DFT results

Formula; System; Functional; Remark; Indium-chlorine distance in the transition-state geometry, for the bond that forms [Å]; Cl···Cl separation in the transition state, a bond that is broken [Å]; ω_imag at the TS, lower bound on its absolute value [1/cm]
bare InP(110); "etch step *InCl2 + Cl2(g) → *InCl2-Cl + Cl (on 1 P), where Cl is shared with In (Cl2 splitting its Cl-Cl bond; once the site has reacted with 2 Cl2), 1.47 nm² cell"; r²SCAN+rVV10; "the reference surface relaxed to a lower form; the saddle covers only a later part of the step"; 3.13; 4.42; 56